Simulation summary

Within DFT-PBE, sodium substituting for potassium in KCaCO3F (space group P-6m2) (1-in-4 replacement) is found to have a substitutional energy of 0.40 eV. Within DFT-PBEsol, the (100) surface of Li2CaGeO4 (lithium calcium germanate) (space group I-42m) (film 7.7 angstroms in thickness) is found to have an E_vac − E_CBM of 3.63 eV. Within MACE-MPA-0 (machine-learned potential), the Ge5SSe2Te2 (010) surface (space group Cm) (film 6.0 angstroms in thickness) (remark: doubtful: the cell's symmetry or starting geometry may have kept it from a lower structure) is found to have a surface energy σ of 0.28 J/m2. the half-Heusler YAuSn (110) surface (space group F-43m) (film 7.0 angstroms in thickness) was studied in DFT-PBE (remark: doubtful: it includes the strain energy of another functional's geometry), where its surface energy σ equals 1.21 J/m2. Within r2SCAN+SOC, TaMoGe2Si2 (space group I41md) is found to have a density of electronic states g(E) within roughly 0.4 eV on either side of the Fermi level of 0.285 states/eV per atom and a mixing energy relative to TaGeSi and MoGeSi in the I4mm structure of 19.01 meV atom⁻¹. Within hybrid DFT (HSE06), the (110) surface of zinc-blende AlAs (space group F-43m) (4.0 Å film) is found to have an E_vac − E_CBM of 3.51 eV. Measurements on AlAs (zincblende, F-43m) find an electron affinity of 3.5 eV (298 K). The (100) surface of MnCoAs (space group Pmm2) (8.8 Å film) was studied in DFT (LDA), where its magnetic moment equals 1.04 Bohr magnetons per atom. Within DFT-PBE, Tl3AsSeS2 (space group Cm) is found to have a B_0 of 12 GPa. Within PET-OMat-S+D3(BJ) (machine-learned potential), Sn5S4Se6 (space group P-3m1) is found to have an elastic modulus C44 of 8.33 GPa and a ν (Hill average) of 0.265. Within EAM (force field), the MgAl (11-20) surface (space group R-3m) (film 9.2 angstroms in thickness) is found to have a surface energy σ of 0.70 J/m2. Within MS2, a 2D form of PbCdI4 (space group P2/m) (2 monolayers) is found to have an ionisation energy of 6.28 eV. A 2D form of ZrTiTeSe3 was studied in SevenNet-0 (machine-learned potential), where its ΔH_f equals -1.15 eV/atom. Within DFT (LDA), SnSiGe2 (space group P-4m2) is found to have a B_0 of 69 GPa. Within DFT-PBE, a neutral nitrogen interstitial in W (tungsten) (space group Im-3m) (supercell size: 32 atoms) is found to have a largest atomic shift in the host crystal of 0.341 Å. Within DFT (r2SCAN), Zn substituting for Ru in Ru (space group Fm-3m) (1 in 27) is found to have a density of electronic states g(E) within roughly 0.4 eV on either side of the Fermi level of 0.970 states/eV per atom. InGa4Al3Sb4As4 (space group Pm) was studied in r2SCAN+D3(BJ) (remark: doubtful: it includes the strain energy of another functional's geometry), where its mixing energy relative to InGa4Al3As8 and InGa4Al3Sb8 in the Pm structure equals 34.01 meV atom⁻¹.